Simulation summary

Ga4Rh2Ru (I4/mmm) was studied in r2SCAN, where its plasma frequency equals 4.31 eV, its rms Fermi velocity equals 4.34 ×10⁵ m/s, its resistivity times mean free path equals 14.7 ×10⁻¹⁶ Ω m², its lowest plasma frequency equals 3.92 eV, its highest plasma frequency equals 4.98 eV and its resistivity times mean free path along best axis equals 10.8 ×10⁻¹⁶ Ω m².